## TiAs (Fm-3m)
DFT-PBE results
volume: 17.5 Å³/atom